DFT results

With HISS, we obtain for C7H4Br2O (P21) a calculated E_gap of 4.0 eV.